compound  space group  case  method  remark  result
aqueous cleavage of the Ge-Si bond of Ge(OSiH3)(SiH3)2-SiH3 (a cluster model of SiGe under its native oxide) by water  -  direct reaction in pure water with 3 more waters included explicitly, no intermediate adduct  PBE0-D3(BJ)/SMD//B3LYP-D4  this method missed its lab check; the change with temperature is unreliable; ωB97M-V's barriers for Ge and SiGe are far above those from measured etch rates  log10 of the per-bond transition state theory rate in s⁻¹ at 80 °C in pure H2O -12.2; log10 of the per-bond transition state theory rate in s⁻¹ at 160 °C in pure H2O -9.1
clean (100) surface of TiN  -  reaction Hf(NMe2)4 → C8H23HfN4* + H* (by C-H scission, on the surface's metal atoms; Hf(NMe2)4 = tetrakis(dimethylamido)hafnium) at a full inhibitor layer of butylphosphonic acid (bound by BuPO3H2 → PC4H10O3* + ½ H2; 5.6 per nm²), 1.78 nm² supercell  r2SCAN+rVV10  not checked against measurements; a surface atom is drawn up, over an unknown barrier; from a constrained structure, not a true saddle; its electronic state is in doubt  energy of the transition state with respect to the separated reactants 8.81 eV; activation barrier from the adsorbed state 9.37 eV; transition-state destabilization by the inhibitor (positive if raised), inhibited minus uninhibited surface at their respective best sites 10.88 eV
anatase titania  No. 141  As_i defect, each chemical potential set to the energy per atom of the pure element  rev-vdW-DF2 with HSE06 band edges  a lower state may be missing; an unsure finite-size correction; not checked against measurements  E_form (EF at midgap) -1.94 eV; ground-state defect charge for EF − EV = Eg/2 5 e
hydroxylated α-cristobalite SiO2(101) with 4.9 single silanols per nm²  -  reaction O-MoCl4* + HCOOH → O-MoCl3(O2CH)* + HCl (co-reactant's ligand exchange; following O-H* + MoCl5 → O-MoCl4* + HCl; the grafted Mo is bonded to one O of the surface), 1.63 nm² surface cell  transition-state theory on r2SCAN+rVV10  this method missed its lab check on barriers; a lower path may exist  log10 of the rate constant in s⁻¹ from the adsorbed state at 300 °C 6.5; log10 of the rate constant in s⁻¹ from the adsorbed state at 400 °C 7.6
Lu2Au  No. 62  c > a > b  DFT (r2SCAN)  -  lattice parameter a 6.926 angstrom; b 4.826 angstrom; unit-cell parameter c 8.681 angstrom
neutral V atom interacting with a neutral Pt atom in vacuum  -  lowest electronic state found, relative to the separated-atom limit  scalar-relativistic CCSD(T)  not checked against measurements; lacks spin-orbit coupling, which matters here; less sure, as one determinant describes the pair poorly  interaction energy ΔE_int at 1.8 Å -2.087 eV
fluorinated (0001)-oriented alpha-phase Al2O3, fluorine areal density 15.3×10¹⁴ cm⁻²  -  reaction AlH* + F* + H2(g) → AlH2* + HF(g) at a top Al atom (originally bonded to 3 O and 3 F), 1.37 nm² surface cell  rev-vdW-DF2//r2SCAN+rVV10  not checked against measurements  reaction energy of ligand uptake 2.00 eV
gas-phase negative ion formation via e⁻ + WH2F → WH2⁻ + F  -  -  r2SCAN-D4//ωB97X-D3(BJ)  not checked against measurements  minimum energy thermochemically required for the reaction at 0 K 5.14 eV
gas-phase reaction Al(CH3CH(CH2)CH3)Cl2 → Al(CH3CH(CH2)CH3)Cl + Cl  -  -  CCSD(T)//PBE0-D3(BJ)  not checked against measurements  enthalpy change for the reaction at 298 K 493.3 kJ mol⁻¹
non-crystalline HfO2 on top of a single WS2 monolayer  -  O atom (bonded to 3 Hf at 2.03 to 2.10 Å; 6.3 Å into the amorphous HfO2 from the interface) in a stack  HSE06 ΔSCF on HSE06+D3(BJ) geometries  atoms' shifts narrowly missed their lab check; one small model of the interface  ΔEB(O 1s) referenced to the average line position inside the a-HfO2 layer -0.03 eV
C  Fd-3m  perfect screw dislocation, Burgers vector 1/2⟨110⟩, line along ⟨110⟩, core structure: glide set, reconstructed with a double period, dipole array with cores 12 Å apart  DFT (r2SCAN)  not checked against measurements  dislocation core energy per unit length (core radius rc = b) 1.598 eV/Å; dislocation energy per unit length, including core and elastic contributions 3.337 eV/Å; prelogarithmic factor Kb²/4π 1.703 eV/Å; dislocation excess volume per unit length 1.8 Å³/Å
In-Zn-O in the amorphous phase (In:Zn at. ratio 1:2)  -  metal with a share of the trapped electrons at interstitial H (charge -1; with two electrons trapped on metals)  LAK ΔSCF on r2SCAN geometries  not checked against measurements; a learned potential made the glass; most sites may ionize in a larger cell; most sites are probably less stable than at charge +1  1σ scatter in ΔEB(Zn 2p) over 4 sites where the atom is Zn 0.28 eV
scandium monosilicide  No. 63  Si substituting for Sc in an off-center position  PBEsol + dilute-defect thermodynamics  not checked against measurements  effective defect formation energy in the stoichiometric compound at low temperature 2.61 eV
an isolated pair of neutral N and Ba atoms  -  lowest electronic state found, relative to the separate atoms  scalar-relativistic LDA  not checked against measurements  interaction energy ΔE_int at 1.8 Å -3.554 eV
an isolated pair of neutral Y and Hf atoms  -  lowest electronic state found, positive if the Hf end is positive  scalar-relativistic r2SCAN  -  dipole moment at a separation of 1.4 Å -0.53 D; dipole moment at a separation of 1.5 Å -0.66 D; dipole moment at a separation of 1.6 Å -0.86 D; dipole moment at a separation of 1.8 Å -1.56 D; dipole moment at a separation of 2 Å -3.99 D; dipole moment at a separation of 2.2 Å -3.99 D
clean Ru(0001) surface  -  C atom (in CH2O; bonded to 2 H and O, and to Ru of the surface) of the adsorbed product of the step OMe* → H2C=O* + H* (earlier: OMe is adsorbed alone), surface coverage 0.99 nm⁻²  r2SCAN on r2SCAN+rVV10 geometries  the product may have lower forms  Bader charge on C in the ground state 0.35 e; atoms-in-molecules (AIM) charge on C with the core vacancy present and its charge counted -0.56 e; extra electrons in the adsorbate's Bader volumes with the core hole relative to the ground state (overestimate of charge transfer) 0.79